DFT results

With r²SCAN, we obtain for the yttrium tungsten copper oxide YW4Cu3O12 (Im-3) a density of 9.220 g/cm³, a mean distance to the nearest neighbour of 2.033 Å, a lattice constant a of 7.575 Å and a mean distance from the W site to its 6 nearest neighbours of 1.981 Å.

Calculations on the Co-Pd-Ga compound Co2Pd8Ga (C2/m) with GGA-PBEsol yield a density of 11.32 g/cm³, a mean distance to the nearest neighbour of 2.605 Å, a lattice constant a of 13.71 Å, a lattice constant b of 3.850 Å, a lattice constant c of 5.962 Å and a β of the conventional cell of 104.4 °.

With GGA-PBEsol, we obtain for VAg8 (I4/mmm) (spins alternating (110) planes) a density of 10.18 g/cm³ and a mean distance to the nearest neighbour of 2.842 Å.

With HSE06+D3, we obtain for CCl4 (carbon tet) (I-42m) a density of 1.809 g/cm³, a mean distance to the nearest neighbour of 1.757 Å, a lattice constant a of 5.589 Å, a lattice constant c of 9.040 Å and a mean distance from the Cl site to its first shell of neighbours of 1.757 Å.

Calculations on the titanium vanadium carbide TiV5C4 (P4/m) with r²SCAN yield a density of 6.157 g/cm³, a mean distance to the nearest neighbour of 2.157 Å, a lattice constant a of 5.678 Å, a lattice constant c of 2.934 Å and a mean distance from the Ti site to its 4 nearest neighbours of 2.186 Å.

With GGA-PBEsol, we obtain for AgInSe2 (AISe) (P1) a density of 5.767 g/cm³, a mean distance to the nearest neighbour of 2.575 Å, a lattice constant a of 8.514 Å, a lattice constant b of 8.520 Å and a lattice constant c of 8.520 Å. Experiment gives AgInSe2 (chalcopyrite, I-42d) a density of 5.81 g/cm³ (X-ray).

Calculations on Mg3CdSn2S6 (P4mm) with r2SCAN+rVV10 yield a density of 3.459 g/cm³, a mean distance to the nearest neighbour of 2.530 Å, a lattice constant a of 4.911 Å, a lattice constant c of 12.24 Å and a mean distance from the S site to its 4 nearest neighbours of 2.589 Å.

Calculations on FeTaTe3 (P21/m) (spins alternating (010) planes) with rev-vdW-DF2 yield a density of 8.082 g/cm³ and a mean distance to the nearest neighbour of 2.657 Å.

Calculations on InBiSb2S3Te3 (Cm) (Cm order with 67% unlike pairs) with r2SCAN+D3(BJ) yield a density of 6.003 g/cm³, a mean distance to the nearest neighbour of 2.738 Å, a lattice constant a of 14.09 Å, a lattice constant b of 8.214 Å, a lattice constant c of 10.98 Å and a β of the conventional cell of 114.3 °.

With GGA-PBEsol, we obtain for Ca6As3P (Cm) a density of 3.076 g/cm³, a mean distance to the nearest neighbour of 2.900 Å, a lattice constant a of 15.80 Å, a lattice constant b of 4.794 Å, a lattice constant c of 8.313 Å and a β of the conventional cell of 121.7 °.

Calculations on C2CdN2Se2 (P2_1/c) with r2SCAN+D3(BJ) yield a density of 3.810 g/cm³, a mean distance to the nearest neighbour of 1.516 Å, a lattice constant a of 5.751 Å, a lattice constant b of 3.920 Å, a lattice constant c of 12.47 Å and a β of the conventional cell of 91.32 °.

With HSE, we obtain for rock-salt GaN (Fm-3m) (+0.75% biaxial strain in the (110) plane) a density of 7.372 g/cm³, a mean distance to the nearest neighbour of 2.109 Å, a shortest distance from Ga to its first shell of neighbours of 2.109 Å, a longest distance from Ga to its first shell of neighbours of 2.120 Å and a strain normal to the (110) plane of -0.323 %. Experimentally, unstrained GaN (P63mc) has a density of 6.15 g/cm³ (298 K).

With r2SCAN+D3(BJ), we obtain for GeS2 (germanium disulphide) (P6_3/mmc) a density of 4.071 g/cm³, a mean distance to the nearest neighbour of 2.467 Å, a lattice constant a of 3.380 Å and a shortest distance from Ge to another atom of 2.467 Å. In experiments on GeS2 (orthorhombic, Fdd2), the density is 3.01 g/cm³ (298 K).

Calculations on the lead aluminum tantalum oxide Pb2AlTaO6 (P4/mmm) with r²SCAN yield a density of 9.738 g/cm³, a mean distance to the nearest neighbour of 2.087 Å, a lattice constant a of 3.954 Å, a lattice constant c of 7.836 Å and a mean distance from the Al site to its 6 nearest neighbours of 1.961 Å.

With r2SCAN+rVV10, we obtain for the aluminum bismuth selenide AlBi2Se4 (R-3m) a density of 7.184 g/cm³, a mean distance to the nearest neighbour of 2.727 Å, a lattice constant a of 3.806 Å, a lattice constant c of 42.05 Å and a mean distance from the Al site to its 6 nearest neighbours of 2.594 Å.

Calculations on the gallium lutetium oxide GaLuO3 (R3m) with GGA-PBEsol yield a density of 7.675 g/cm³, a mean distance to the nearest neighbour of 2.071 Å, a lattice constant a of 3.403 Å, a lattice constant c of 18.94 Å and a mean distance from the Lu site to its 5 nearest neighbours of 2.106 Å. Measurements on GaLuO3 (phase not stated) find a density of 8.8 g/cm³.